Calculated properties

compound  symmetry  method  remark  ΔH_mix relative to CaLa2Ag6 (P6/mmm) and CaLa2Au6 (P6/mmm) [meV per atom]
Ag3Au3CaLa2  P-62m, no. 189  vdW-DF2  doubtful: it includes the strain energy of another functional's geometry  -23.09